Calculated properties

rock-salt CsF (Fm-3m), (110) surface, 6.3 Å film by PBE (remark: doubtful: it includes the strain energy of another functional's geometry) -> surface energy 0.25 J/m2
AsCuSiZr (P4/nmm, tetragonal), (100) surface, 5.5 Å slab by PBEsol -> surface energy 1.92 J/m2
B2 AgSc (Pm-3m, cubic), (110) surface, 7.2 Å slab by PBE (remark: doubtful: it includes the strain energy of another functional's geometry) -> surface energy 1.14 J/m2
MnP-type nickel monosilicide, (110) surface, 5.6 Å slab by r2SCAN+rVV10 -> surface energy 2.35 J/m2
CoScSi (Pnma, orthorhombic), (010) surface, 5.9 Å slab by PBEsol (remark: doubtful: it includes the strain energy of another functional's geometry) -> surface energy 2.29 J/m2
NiZrP2 (P4/nmm), (100) surface, 5.4 Å film by SevenNet-l3i5 (machine-learned potential) -> surface energy 1.44 J/m2
ZnO (F-43m), (110) surface, 6.5 Å film by PBEsol+U (remark: doubtful: it includes the strain energy of another functional's geometry) -> surface energy 1.07 J/m2
AsGaIn2Sb2 (Imm2, orthorhombic), (010) surface, 13.5 Å slab by PET-OMAD-S+D3(BJ) (machine-learned potential) -> surface energy 0.67 J/m2
Hf3S3Sb2 (P-62m, hexagonal), (10-10) surface, 12.5 Å slab by PBE (remark: doubtful: it includes the strain energy of another functional's geometry) -> surface energy 1.04 J/m2
CsLuS2 (R-3m, rhombohedral), (11-20) surface, 7.9 Å slab by optB86b-vdW (remark: doubtful: it includes the strain energy of another functional's geometry) -> surface energy 0.65 J/m2
ordered Cd0.5Zn0.5Se0.25Te0.75 (R3m, rhombohedral), (11-20) surface, 11.1 Å slab by PBE -> surface energy 0.21 J/m2
LuTaO4 (P2/c), (001) surface, 7.9 Å film by PBE -> surface energy 1.37 J/m2
L10 iron platinum, (101) surface, 8.7 Å slab by PBE (remark: doubtful: it includes the strain energy of another functional's geometry) -> surface energy 1.94 J/m2
Co4Fe (C2/m, monoclinic), (001) surface, 15.8 Å slab by PET-OMat-S (machine-learned potential) -> surface energy 2.56 J/m2
corundum-type indium sesquioxide, (0001) surface, 9.7 Å slab by PBE (remark: doubtful: it includes the strain energy of another functional's geometry) -> surface energy 1.12 J/m2
CrN5Ti2Zr2 (Immm, orthorhombic), (010) surface, 6.5 Å slab by PBEsol -> surface energy 1.44 J/m2
rock-salt lanthanum monophosphide (Fm-3m, cubic), (001) surface, 12.1 Å slab by PBE -> surface energy 0.59 J/m2
N2NbV (P3m1, trigonal), (11-20) surface, 9.3 Å slab by PBEsol (remark: doubtful: it includes the strain energy of another functional's geometry) -> surface energy 1.65 J/m2
As2Ga3P (Imm2, orthorhombic), (010) surface, 11.8 Å slab by PBE+D3 -> surface energy 0.77 J/m2
TaV4 (C2/m, monoclinic), (110) surface, 12.2 Å slab by PET-OMAD-S (machine-learned potential) -> surface energy 2.52 J/m2
AlF5Fe (Immm, orthorhombic), (100) surface, 7.2 Å slab by PBEsol -> surface energy 0.65 J/m2
zinc-blende gallium(III) antimonide (F-43m, cubic), (110) surface, 4.4 Å slab by PW91 (remark: doubtful: it includes the strain energy of another functional's geometry) -> surface energy 0.39 J/m2
Cd5S2Se2Te (I-4m2), (100) surface, 8.6 Å film by PBEsol -> surface energy 0.33 J/m2
L12-ordered NiPt3, (111) surface, 4.5 Å slab by PBE (remark: not the ground state) -> surface energy 1.63 J/m2
FeRuScTa (P4mm, tetragonal), (110) surface, 4.4 Å slab by PBEsol -> surface energy 2.36 J/m2
hcp caesium, (0001) surface, 17.6 Å slab by PBE -> surface energy 0.06 J/m2
D019 Ir3W (P6_3/mmc, hexagonal), (0001) surface, 4.4 Å slab by r2SCAN -> surface energy 2.67 J/m2
YPd2Sb2 (P4/nmm), (100) surface, 8.9 Å film by PBEsol (remark: doubtful: it includes the strain energy of another functional's geometry) -> surface energy 0.69 J/m2
ordered Mg0.25Cd0.25Zn0.5O (Cm, monoclinic), (010) surface, 5.0 Å slab by PBE+D3(BJ) (remark: doubtful: it includes the strain energy of another functional's geometry) -> surface energy 1.36 J/m2
marcasite-type RuP2 (Pnnm), (100) surface, 10.2 Å film by CHGNet 0.3.0 (machine-learned potential) -> surface energy 1.08 J/m2
alpha-cristobalite SiO2 (P43212), (001) surface, 8.6 Å film by MACE-MPA-0+D3(BJ) (machine-learned potential) -> surface energy 2.10 J/m2 [experimental value: SiO2 (phase not stated): mean surface energy = 0.287 J/m²]
ordered In0.4Ga0.6As (R3m, rhombohedral), (11-20) surface, 4.1 Å slab by optB88-vdW (remark: doubtful: it includes the strain energy of another functional's geometry) -> surface energy 0.52 J/m2